{"compound": "GeInSbSe4", "system": "sheet", "method": "rev-vdW-DF2", "remark": "doubtful", "E_vac − E_VBM [eV]": 5.5}